DFT results

When an Y_{La}-Si_{La} pair in hexagonal La2O3 (P-3m1) (q = 0, S = 1/2, approximate Cs symmetry) is calculated with PBEsol on HSE06 geometries (remark: this charge is never the stable one), the total net spin on lanthanum atoms is 0.46 electrons, the total net spin on oxygen atoms is 0.42 electrons, the total net spin on silicon atoms is 0.00 electrons and the total net spin on yttrium atoms is 0.12 electrons.